crystal, space group, functional, formation energy from the elements [eV atom⁻¹]
Ag1 Au4 Sb1, "P-6m2, No. 187", BLYP, 0.08